Simulation summary

AM05 run on Ca6Pd2SbAu3 (space group Immm, orthorhombic) (remark: doubtful: it includes the strain energy of another functional's geometry) finished: mixing enthalpy with respect to Fm-3m Ca2PdAu and Fm-3m Ca2SbAu = 20.80 meV/atom